Computed values

crystal	symmetry	case	method	remark	result
Al adatom on Al/Y-terminated D019 Al3Y(10-10)	-	bulk-terminated, minimum-surface-energy termination	r2SCAN + transition-state theory with r2SCAN vibrations	this method missed its lab check on pure metals' adatoms	log10 D_defect (cm²/s) at 300 °C, ⊥ [001] -23.1; log10 surface mass diffusivity δD [cm³/s], stoichiometric crystal, across [001], 100 °C -45.0; log10 surface mass diffusivity δD [cm³/s], stoichiometric crystal, across [001], 300 °C -32.3; log10 surface mass diffusivity δD [cm³/s], stoichiometric crystal, across [001], 400 °C -28.8
Mo3Al	Pm-3n	Mo-Al divacancy	RPBE + transition-state theory with r2SCAN vibrations	the same calculation in r2SCAN missed its lab check on diffusion in compounds; a lower path may exist	log10(D_defect / cm² s⁻¹) at 300 °C -15.6
Rh2Si	Pnma, no. 62	silicon monovacancy	PBEsol + transition-state theory with r2SCAN vibrations	the same calculation in r2SCAN missed its lab check on diffusion in compounds	log10 Dd ∥ a (defect diffusivity in cm²/s, T = 300 °C) -25.2
the Si adatom on Si-terminated fluorite NiSi2(311)	-	ideal cut, lowest-energy termination	RPBE + transition-state theory with r2SCAN vibrations	the same calculation in r2SCAN missed its lab check on pure metals' adatoms; a lower path may exist; this ideal face wouldn't be stable in equilibrium	log10 D_defect (cm²/s) at 300 °C, ⊥ [0-11] -10.6
Al3Ta	I4/mmm, no. 139	aluminum-on-tantalum-site plus tantalum monovacancy pair, D0_22 structure	PBEsol + transition-state theory with r2SCAN vibrations	the same calculation in r2SCAN missed its lab check on diffusion in compounds	log₁₀(Dd / cm² s⁻¹) of the defect itself at 300 °C, perpendicular to the c axis -38.9
NiSi	Pnma, no. 62	Ni–Si vacancy pair	r2SCAN + transition-state theory with r2SCAN vibrations	this method missed its lab check on diffusion in compounds; a lower path may exist	log10 of the defect diffusion coefficient along the c axis in cm²/s at 300 °C -11.2
ZrAl	Cmcm	Zr vacancy	PBEsol + transition-state theory with r2SCAN vibrations	the same calculation in r2SCAN missed its lab check on diffusion in compounds; its lowest form is Al vacancy plus Al on Zr's site	log10 Dd ∥ a (defect diffusivity in cm²/s, T = 300 °C) -17.0
TiSi2	Fddd, no. 70	titanium monovacancy, a < b < c	RPBE + transition-state theory with r2SCAN vibrations	the same calculation in r2SCAN missed its lab check on diffusion in compounds	base-10 logarithm of the b-axis defect diffusivity in cm²/s at 300 °C -31.6